[r²SCAN] HfO2: monoclinic HfO2 with 1 Al and 1 H added, and 1 Hf and 2 O removed, structure 462991: net change in energy since the start = -3.53 eV